Calculated properties

Task: estimate the ωB97X-D3(BJ) result for the reactant complex of the gas-phase protolysis Rh(CH3O)2F4 + CH3OH → Rh(CH3O)3F3 + HF (quartet).
Answer: hydrogen–fluorine distance for the bond that the reaction forms 1.05 Å and Mayer bond order of the new H–F bond made by the reaction 0.65

Task: estimate the ωB97X-D3(BJ) result for the TS of the protolysis NbF3I2(g) + HI(g) → NbF2I3(g) + HF(g) (singlet path).
Answer: r(H–F) for the bond being formed 1.28 Å and Mayer's bond order for the nascent hydrogen-fluorine bond 0.29